DFT results

SG4 predicts that In4 Lu1 S8 Sc1 in C2/m ((010) biaxial strain, ε$_∥$ = -3%, ε$_⊥$ = 0) has an electronic density of states near the Fermi level (within about 0.4 eV) of 0.369 states/eV per atom.